First-principles data

Formula & Symmetry & System & Method & Result \\
\hline
(010) LiMgCl$_2$Br surface & No. 11 & thickness t = 7.5 Å & HSE & E$_{vac}$ − E$_{VBM}$ 8.46 eV \\
MnIrSi$_2$ & No. 12 & - & r²SCAN & volume per atom 11.8 Å³ per atom \\
CoNiCu3 & - & (11-20) film, about 7 Å thick & HSE & magnetic moment 0.57 μB/atom \\
NiCu & No. 194 & - & r²SCAN & volume per atom 10.9 Å³ per atom \\